Computed values

According to r²SCAN, Sr2Mn2BiAs3 [Imm2] has a formation energy from the elements of -0.89 eV per atom.